Computed values

With TM, we obtain for a (010)-oriented NbPd₂Si₂W surface (space group P2₁/m, No. 11) (5.5 Å thin film) a work function of 4.58 eV.
Calculations on zinc on the tin site (Zn_{Sn}) in NiAs-type PtSn (space group P6₃/mmc, No. 194) (1 out of 24) with PET-OMat-S (machine-learned potential) yield a substitution energy of 0.46 eV.
Calculations on gold on the copper site (Au_{Cu}) in Cu₂InMg (space group P6₃/mmc, No. 194) (1 out of 12) with HSE06 yield a substitution energy of -0.66 eV.
With PBEsol, we obtain for Fe₃Mn₃Ni₄ (space group P4/mmm, No. 123) (remark: doubtful) an elastic constant C13 of 164.5 GPa, an elastic constant C33 of 361.5 GPa, an elastic constant C44 of 169.5 GPa, a largest spin moment on one atom of 2.497 μB, a Poisson's ratio (Hill average) of 0.262 and a longitudinal speed of sound in a polycrystal of 6.610 km/s.